Simulation summary

GGA-PBE run on Ti3Si3N8 (space group P-6) finished: length of lattice vector a = 8.080 angstrom, c = 3.052 angstrom, mass density = 3.271 g/cm3, nearest-neighbor distance averaged over all atoms = 1.799 angstrom
PBE+D3(BJ) run on As₇Ga₈P (space group No. 8) (remark: doubtful: the gap is so narrow that the bands may be inverted) finished: conduction-band effective mass = 0.02 m_0
r²SCAN run on bcc Fe (space group Im-3m), +1% biaxial strain in the (001) plane finished: electronic density of states near the Fermi level (within about 0.2 eV) = 0.732 states/eV per atom, average band velocity magnitude at E_F = 4.424 10⁵ m/s, spin polarization around the Fermi energy = -67.17 %, largest on-site spin moment = 2.691 Bohr magnetons; vs observed: unstrained Fe (Im-3m): ordered moment = 2.18 μB (for Fe, net of 3d and 4s parts, neutron diffraction)
GGA-PBE run on F₈Mg₃Zn (space group No. 65) finished: conduction-band effective mass = 0.53 m_0
PET-OMAD-S (machine-learned potential) run on Al₄AsSb₃ (space group No. 38), (001) plane strained biaxially by -0.8% finished: lowest optical phonon frequency at Γ (imaginary shown as negative) = 47.27 cm^-1
DFT-LDA run on CoGePd₃Si₃ (space group No. 6), (001) plane strained biaxially by +1% finished: V/N = 14 Å^3/atom
MS2 run on MgS₆Zn₅ (space group No. 156) (remark: doubtful: it includes the strain energy of another functional's geometry) finished: E_form = -0.9 eV/atom
GGA-PBEsol run on BGe₂Ta (space group No. 160), lattice parameters set to VBGe₂ values finished: electronic density of states near the Fermi level (within about 0.2 eV) = 0.278 states/eV per atom, average band velocity magnitude at E_F = 7.709 10⁵ m/s
MACE-MPA-0 (machine-learned potential) run on MoO₁₂W₃ (space group No. 75), +1.5% biaxial strain in (001), no Poisson relaxation (remark: without LO-TO splitting) finished: top zone-centre optical mode = 1002 cm^-1
rev-vdW-DF2 run on MoS₄Zr (space group No. 156) finished: theoretical band gap = 0.0 eV
r²SCAN run on AgAl₉IrRu (space group No. 99) finished: electronic density of states near the Fermi level (within about 0.4 eV) = 0.375 states/eV per atom
GGA-PBE run on GePtRuSi (space group No. 4), lattice parameters set to PtNiGeSi values finished: electronic density of states near the Fermi level (within about 0.2 eV) = 0.315 states/eV per atom
DFT-LDA run on copper iron tin sulfide (space group No. 42) finished: largest on-site spin moment = 2.693 Bohr magnetons
optB88-vdW run on zirconium tribromide (space group No. 193), (112̄0) plane strained biaxially by +2.4% (remark: doubtful) finished: electronic density of states near the Fermi level (within about 0.2 eV) = 0.436 states/eV per atom
PET-OMat-S (machine-learned potential) run on NbNiSi (space group No. 216) finished: V/N = 15 Å^3/atom
PET-OMat-S (machine-learned potential) run on InN₃ScY (space group No. 156) finished: C44 = 75.56 GPa, Poisson's ratio (Voigt–Reuss–Hill average) = 0.262, longitudinal sound velocity v_l (polycrystalline) = 6.801 km s⁻¹, transverse elastic wave velocity in the polycrystal = 3.864 km s⁻¹, elastic Debye temperature θ_D = 542.9 K
r²SCAN run on C₂N₃Nb₃Ta₂ (space group No. 38) finished: longest N bond length in the first coordination shell = 2.254 angstrom
DFT-LDA run on Se₈SnTi₂V (space group No. 164), (0001) plane strained biaxially by -1.2% finished: electronic density of states near the Fermi level (within about 0.4 eV) = 0.448 states/eV per atom, spin polarization around the Fermi energy = 20.45 %, largest on-site spin moment = 0.948 Bohr magnetons
GGA-PBEsol run on Hg₃K₂S₈Si₂ (space group No. 5) finished: conduction-band effective mass = 0.44 m_0
GFN1-xTB (tight binding) run on As₃In₄P (space group No. 25), (001) plane strained biaxially by +3.6% finished: V/N = 28 Å^3/atom
HSE06@PBE run on Mo₂SSe₃Te₄W₂, ultrathin sheet, strained +0.5% along both in-plane axes (remark: doubtful) finished: E_vac − E_CBM = 4.0 eV
CHGNet 0.3.0 (machine-learned potential) run on AlAs₄B₄Sb (space group No. 8), +3% [010]/[001] shear strain finished: ΔE vs. the undeformed cell = 1.857 meV atom⁻¹, σ_shear = 1.120 GPa
GGA-PBEsol run on EuHfNaO₆W (space group No. 216) finished: length of lattice vector a = 7.985 angstrom, mass density = 8.262 g/cm3, nearest-neighbor distance averaged over all atoms = 2.128 angstrom
vdW-DF2 run on As₃GaIn₂ (space group No. 44) finished: lowest optical phonon frequency at Γ (imaginary shown as negative) = 48.93 cm^-1